{"formula": "PbCdSeTe", "sg": "R3m", "xc": "PBE", "calculated band gap [eV]": 0.15}
{"formula": "ScAlN2", "sg": "P3m1", "case": "6 GPa", "xc": "HSE06", "calculated band gap [eV]": 4.54}